Task: estimate the r²SCAN+U result for AgCrVO4 (Pmma) (remark: the magnetic order is undecided).
Answer: net magnetization 0.0 μB/atom

Task: estimate the r²SCAN result for PtNi<sub>4</sub>Co<sub>3</sub> (Pmmm).
Answer: net magnetization 1.2 μB/atom

Q: What does r²SCAN give for Al<sub>20</sub>Co<sub>3</sub>Fe<sub>5</sub> (Amm2)?
A: The net magnetization is 0.1 μB/atom.

Q: What does r²SCAN give for CaCs<sub>2</sub>Te<sub>2</sub> (Ibam)?
A: The net magnetization is 0.0 μB/atom.